Calculated properties

Compound; Symmetry; System; Functional; Remark; Result
Ta-Nb-Sn compound TaNbSn; I4mm; -; DFT-r2SCAN; -; "electronic density of states near the Fermi level (within about 0.2 eV) 0.419 states/eV per atom; average vF 4.829 10⁵ m/s"
orthorhombic Cu2GeSe3; Imm2; -; r²SCAN+D3(BJ); -; electronic density of states near the Fermi level (within about 0.2 eV) 0.128 states/eV per atom
Ag-Cu compound Ag8Cu; P-1; (001) slab, slab thickness = 18.3 Å; DFT-HSE06; -; electronic density of states near the Fermi level (within about 0.2 eV) 0.239 states/eV per atom
Co4Ni; I4/m; (110) surface, 3.9 Å film; vdW-DF-C09; -; "electronic density of states near the Fermi level (within about 0.2 eV) 1.288 states/eV per atom; spin polarisation of the electronic states near the Fermi level -74.49 %; largest single-site spin moment (m_max) 1.942 Bohr magnetons"
BaMg2; P63/mmc; (10-10) surface, 17.0 Å film; DFT-HSE06; -; electronic density of states near the Fermi level (within about 0.2 eV) 0.668 states/eV per atom
La-Cu-Sn compound La3Cu2Sn2; Immm; (100) slab, slab thickness = 8.8 Å; DFT-PBEsol; -; "electronic density of states near the Fermi level (within about 0.2 eV) 0.922 states/eV per atom; spin polarisation of the electronic states near the Fermi level 15.07 %; largest single-site spin moment (m_max) 0.103 Bohr magnetons"
Pt4Ag; -; (101) film, about 10 Å thick ({531} on the underlying cubic axes), with Ni for the outermost Pt; HISS; -; "electronic density of states near the Fermi level (within about 0.2 eV) 0.334 states/eV per atom; spin polarisation of the electronic states near the Fermi level -13.55 %; largest single-site spin moment (m_max) 1.460 Bohr magnetons"
zirconium telluride (ZrTe2); C2/m; (110) slab, slab thickness = 10.7 Å; TM; doubtful; electronic density of states near the Fermi level (within about 0.2 eV) 0.385 states/eV per atom
Mg-Ag-Ga compound Mg4AgGa5; P4/mmm; (110) slab, slab thickness = 6.3 Å; vdW-DF2; -; electronic density of states near the Fermi level (within about 0.2 eV) 0.477 states/eV per atom
Sc-Au-Ag compound Sc6Au5Ag; -; (010)-oriented slab, ~7 Å slab cut parallel to {110} of the cubic parent structure, with Cu occupying the outermost Au sites; DFT-PBEsol; doubtful; electronic density of states near the Fermi level (within about 0.2 eV) 1.016 states/eV per atom
Pt-Cu-Al compound Pt4CuAl3; Fmmm; -; DFT-HSE06; -; electronic density of states near the Fermi level (within about 0.2 eV) 0.158 states/eV per atom
zirconium indium antimonide (ZrInSb2); Amm2; (010) slab, slab thickness = 7.9 Å; DFT-HSE06; -; electronic density of states near the Fermi level (within about 0.2 eV) 0.329 states/eV per atom
titanium copper silicide (Ti3Cu4Si2); P-62m; (10-10) slab, slab thickness = 5.2 Å; vdW-DF3-opt2; -; electronic density of states near the Fermi level (within about 0.2 eV) 0.964 states/eV per atom
(100)-oriented SrNiGeN surface; P4/nmm; slab thickness = 7.5 Å; DFT-r2SCAN; -; electronic density of states near the Fermi level (within about 0.2 eV) 0.195 states/eV per atom
Cu2Sn3; -; (0001) film, about 8 Å thick, with Ni for the outermost Cu; SG4; doubtful; electronic density of states near the Fermi level (within about 0.2 eV) 0.629 states/eV per atom
Pt2Cu3Al2; R3m; (11-20) surface, 6.9 Å film; DFT (LDA); -; electronic density of states near the Fermi level (within about 0.2 eV) 0.510 states/eV per atom